DFT results

single-layer SnS-type Sn₂SeTe with upper Sn/Se and lower Sn/Te atoms, coherent switching, fixed cell by DFT-PBEsol (remark: not checked against measurements) => switching barrier 6.99 meV per 4-atom cell